Calculated properties

WCr4Ga (F-43m), Cd substituting for Ga, 1 in 4 by r2SCAN-L => average DOS within approximately ±0.4 eV of the Fermi level 0.657 states/eV per atom
Pd2Si (P31m), Rh substituting for Pd (4-fold site), 1 in 18 by r²SCAN => average DOS within approximately ±0.4 eV of the Fermi level 0.256 states/eV per atom
La2Mg5Si3 (P4mm) by r²SCAN => average DOS within approximately ±0.4 eV of the Fermi level 0.377 states/eV per atom
Co5Ni (Pm) by PBEsol (remark: doubtful: it relaxed to a cell whose proportions differ from the given one's by over 8%) => average DOS within approximately ±0.4 eV of the Fermi level 0.972 states/eV per atom, spin polarization near the Fermi level -51.26 %, maximum site-projected spin moment 1.611 μB
Ti5Ru2C3 (R-3m) by r²SCAN => average DOS within approximately ±0.4 eV of the Fermi level 0.526 states/eV per atom
IrPtSi (F-43m), Ge atom occupying a Si lattice site, 1 out of 8 by HSE03 => average DOS within approximately ±0.4 eV of the Fermi level 0.270 states/eV per atom
HfZr3C2S2 (P3m1), Br atom occupying a S lattice site (next to 3 Hf and 3 Zr), 1 out of 8 by BEEF-vdW => average DOS within approximately ±0.4 eV of the Fermi level 0.275 states/eV per atom
DyFe4Cu3O12 (Im-3) by PBEsol => average DOS within approximately ±0.4 eV of the Fermi level 0.818 states/eV per atom, spin polarization near the Fermi level -51.16 %, maximum site-projected spin moment 4.881 μB
Sc2Ni5Cu5 (Pmmm) by HSE06 => average DOS within approximately ±0.4 eV of the Fermi level 0.416 states/eV per atom
Mg14NbCu (P-6m2), neutral interstitial H atom, 48-site supercell by rev-vdW-DF2 => average DOS within approximately ±0.4 eV of the Fermi level 0.429 states/eV per atom
CaMgGa2 (P4/mmm) by HSE06 => average DOS within approximately ±0.4 eV of the Fermi level 0.280 states/eV per atom
B2 CoAl (Pm-3m) by LDA => average DOS within approximately ±0.4 eV of the Fermi level 0.481 states/eV per atom
WMoS2Te2 (P21/m) by r2SCAN+D3(BJ) => average DOS within approximately ±0.4 eV of the Fermi level 0.288 states/eV per atom
Si4C (I4_1/amd), P atom occupying a Si lattice site (next to 2 C), 1 out of 40 by LDA => average DOS within approximately ±0.4 eV of the Fermi level 0.137 states/eV per atom
Mg3Ru2Ga3 (P-62m), Pt atom occupying a Ru lattice site, 1 out of 6 by PBEsol => average DOS within approximately ±0.4 eV of the Fermi level 0.465 states/eV per atom
Pd3NiSe6 (R3), Br atom occupying a Se lattice site (site 1 of 2), 1 out of 24 by LDA (remark: doubtful) => average DOS within approximately ±0.4 eV of the Fermi level 0.520 states/eV per atom
Zr2O (P-31m), neutral O-site vacancy (site 2 of 2), 27-site supercell by HSEsol (remark: doubtful: the average over energy may be far from the value at the Fermi level itself, and can even change the other way) => average DOS within approximately ±0.4 eV of the Fermi level 0.327 states/eV per atom
MgNi2AuN (P4/mmm), As substituting for N, 16.7% As by r²SCAN => average DOS within approximately ±0.4 eV of the Fermi level 0.544 states/eV per atom
Rh5PtAl6 (C2/m), Pb substituting for Al (next to 6 Al, 2 Pt and 6 Rh), 1 in 18 by r2SCAN+SOC => average DOS within approximately ±0.4 eV of the Fermi level 0.282 states/eV per atom
Rh2CoAl4 (P4/mmm), Ag substituting for Rh (site 1 of 2), 1 in 8 by TASK => average DOS within approximately ±0.4 eV of the Fermi level 0.455 states/eV per atom
Sr3Ca2Sb3 (P63/mcm) by HSE06 => average DOS within approximately ±0.4 eV of the Fermi level 0.241 states/eV per atom
Ni4AuGa3 (P4/mmm) by r2SCAN+rVV10 => average DOS within approximately ±0.4 eV of the Fermi level 0.476 states/eV per atom
In6Al7 (R-3m), neutral Al-site vacancy (6-fold site), 26-site supercell by HSE12s => average DOS within approximately ±0.4 eV of the Fermi level 0.367 states/eV per atom
FeBi2O6 (P42/mnm), As substituting for Bi, 1 in 8 by r²SCAN => average DOS within approximately ±0.4 eV of the Fermi level 0.129 states/eV per atom, spin polarization near the Fermi level -41.20 %, net magnetic moment of the simulation cell (spin only) 16.84 μB, maximum site-projected spin moment 3.895 μB